{"compound": "W4Cr5", "space_group": "I4/mmm, No. 139", "system": "neutral vacancy on the Cr sublattice (V(Cr)) (14-fold site), 27 atoms/cell", "method": "DFT-PBEsol", "electronic DOS in a window of about ±0.4 eV centered on the Fermi energy [states/eV per atom]": 0.748}
{"compound": "In2Al2GaAs4Sb", "space_group": "Imm2, No. 44", "method": "mBJ", "computed bandgap [eV]": 1.3}
{"compound": "MgY2Ag(110) surface", "space_group": "P4/mmm, No. 123", "system": "10.4 Å thick", "method": "PET-OMat-S (machine-learned potential)", "surface energy per unit area [J m-2]": 0.9}
{"compound": "ordered Ba0.75Sr0.25Ir", "space_group": "Pm, No. 6", "method": "PET-OMat-S (machine-learned potential)", "volume [Å³/atom]": 31}
{"compound": "Hf4Zr2S3", "space_group": "P-1, No. 2", "method": "DFT-PBEsol", "volume [Å³/atom]": 19}
{"compound": "Ca2LaN2(11-20) surface", "space_group": "R-3m, No. 166", "system": "7.4 Å thick", "method": "TASK", "computed bandgap [eV]": 0.0}
{"compound": "PdNi3", "space_group": "C2/m, No. 12", "method": "DFT-PBEsol", "lowest zone-centre optic mode frequency (negative when imaginary) [1/cm]": 138.4}
{"compound": "CuBS2", "space_group": "I-42d, No. 122", "system": "Pd atom occupying a Cu lattice site (Pd(Cu)), site fraction 1/8", "method": "DFT-r2SCAN", "a [Å]": 5.041, "c lattice constant [Å]": 8.940, "⟨dNN⟩ (dopant site, 4-fold coordination) [Å]": 2.332, "relative change in volume per atom [%]": 0.916}
{"compound": "AgInS2", "space_group": "Pmn21", "system": "Te substituting for S (next to 1 Ag and 3 In), 1 in 16", "method": "DFT-PBEsol", "electronic DOS in a window of about ±0.4 eV centered on the Fermi energy [states/eV per atom]": 0.074}
{"compound": "Cu2VSe4", "space_group": "P-42m, No. 111", "method": "DFT-r2SCAN", "computed bandgap [eV]": 0.0}
{"compound": "La2IrRhB2N2", "space_group": "P-4m2", "system": "(001) surface, 7.5 Å film", "method": "DFT-r2SCAN", "average nearest-neighbor distance [Å]": 1.969, "geometric slab thickness excluding atomic radii [Å]": 5.093, "min. internuclear distance [Å]": 1.453}
{"compound": "Y2ScAu(010) surface", "space_group": "Imm2, No. 44", "system": "12.7 Å thick", "method": "DFT-r2SCAN", "surface energy per unit area [J m-2]": 1.0}
{"compound": "Y2BiTe", "space_group": "R-3m, No. 166", "method": "DFT-HSE06", "computed bandgap [eV]": 0.0}
{"compound": "Ca2Au3Zn6(10-10) surface", "space_group": "P-62m, No. 189", "system": "19.8 Å thick", "method": "r2SCAN+SOC", "remark": "doubtful", "electronic DOS in a window of about ±0.2 eV centered on the Fermi energy [states/eV per atom]": 0.386}
{"compound": "ScZr2Ni2", "space_group": "P4/mbm, No. 127", "method": "DFT-HSE06", "remark": "doubtful: it includes the strain energy of another functional's geometry", "enthalpy of formation [eV atom⁻¹]": -0.3}
{"compound": "TiCoNiCu(110) surface", "space_group": "P4mm, No. 99", "system": "4.2 Å thick", "method": "AM05", "computed bandgap [eV]": 0.0}
{"compound": "AuGa2", "system": "(111) slab, film thickness ~10 Å", "method": "rSCAN", "workfunction [eV]": 4.4}
{"compound": "Bi2Ti4O11", "space_group": "P-1, No. 2", "system": "S atom occupying an O lattice site (S(O)) (site 5 of 6), site fraction 1/22", "method": "DFT-HSE06", "computed largest energy gap near the Fermi level [eV]": 3.506, "computed occupied-unoccupied gap [eV]": 3.506, "measured": "undoped Bi2Ti4O11 (monoclinic, C2/c): optical gap 3.24 eV (powder, UV-Vis diffuse reflectance)"}
{"compound": "ScHfZnIn(110) surface", "space_group": "P4mm, No. 99", "system": "8.9 Å thick", "method": "optB88-vdW", "workfunction [eV]": 3.4}
{"compound": "Pd2SnSe3", "space_group": "P-3", "system": "neutral Pd vacancy (next to 4 Se and 2 Sn), 36-atom cell", "method": "GAM", "electronic DOS in a window of about ±0.4 eV centered on the Fermi energy [states/eV per atom]": 0.441}
{"compound": "Ti4MnIr", "space_group": "P4/mmm, No. 123", "system": "Ag atom occupying an Ir lattice site (Ag(Ir)), site fraction 1/4", "method": "DFT-PBEsol", "substitutional energy [eV]": 2.2}
{"compound": "W2N3", "space_group": "P6_3/mmc, No. 194", "system": "ultrathin sheet, 1L nanosheet", "method": "HSE06+D3(BJ)", "computed bandgap [eV]": 0.0}
{"compound": "Hf3Ni4Ge2Si2", "space_group": "C2/m, No. 12", "system": "Ga atom occupying a Si lattice site (Ga(Si)), site fraction 1/6", "method": "DFT-r2SCAN", "electronic DOS in a window of about ±0.4 eV centered on the Fermi energy [states/eV per atom]": 0.359}
{"compound": "YSc6InN8", "space_group": "R3m, No. 160", "system": "neutral vacancy on the Sc sublattice (V(Sc)) (site 5 of 6), supercell size: 48 atoms, reference: pure elements", "method": "DFT-PBEsol", "remark": "doubtful", "formation energy E_f [eV]": 9.6}
{"compound": "Zr2V3Ru(10-10) surface", "space_group": "P6_3/mmc, No. 194", "system": "9.0 Å thick", "method": "DFT-PBEsol", "surface energy per unit area [J m-2]": 2.5}
{"compound": "Al5BN3As3", "space_group": "P3m1", "system": "C substituting for N (site 1 of 3), 1 in 12", "method": "r2SCAN+rVV10", "electronic DOS in a window of about ±0.4 eV centered on the Fermi energy [states/eV per atom]": 0.067}
{"compound": "Pt3Au2", "space_group": "P-3m1, No. 164", "system": "Cd atom occupying an Au lattice site (Cd(Au)), site fraction 1/14", "method": "rMS-RPBEl", "electronic DOS in a window of about ±0.4 eV centered on the Fermi energy [states/eV per atom]": 0.915}
{"compound": "Hf4NiGe", "space_group": "I422", "method": "DFT-PBEsol", "enthalpy of formation [eV atom⁻¹]": -0.5}
{"compound": "Fe3Pd5", "space_group": "Cmmm", "system": "neutral Fe vacancy (next to 2 Fe and 10 Pd), 32-atom cell, Pd-rich", "method": "r2SCAN+rVV10", "formation energy E_f [eV]": 1.0}
{"compound": "Sr2ZnWO6", "space_group": "I4/m", "system": "(100) surface, 5.5 Å film", "method": "DFT-HSE06", "surface energy per unit area [J m-2]": 0.9}
{"compound": "LaAu2Ag2", "space_group": "I4/mmm", "method": "optB88-vdW", "enthalpy of formation [eV atom⁻¹]": -0.4}
{"compound": "Ti6C3O2", "space_group": "C2/m", "system": "(110) surface, 8.7 Å film", "method": "AM05", "remark": "doubtful: it includes the strain energy of another functional's geometry", "surface energy per unit area [J m-2]": 3.0}